First-principles data

rhombohedral ordered CdS0.6Se0.4 [R3m] was studied in DFT (PBEsol), where its theoretical lowest direct bandgap equals 0.622 eV.